Calculated properties

C24H12 in No. 14 by r2SCAN+rVV10 shifted to the HSE06 gap → photon energy at which the direct absorption coefficient reaches 1 μm⁻¹ 3.12 eV, calculated onset energy in excess of the band gap E_g 0.15 eV, photon energy at which the direct absorption coefficient reaches 10 μm⁻¹ 3.12 eV, coefficient of direct absorption for 589 nm light 0.00 per μm, maximum theoretical PV efficiency for a 0.5-micrometer-thick absorber (direct absorption only) 3.1 %
Zr6CoGa2 intermetallic in No. 189 by r2SCAN → mean atoms-in-molecules (AIM) charge on Zr 0.91 e, mean atoms-in-molecules (AIM) charge on Co -2.10 e, mean atoms-in-molecules (AIM) charge on Ga -1.67 e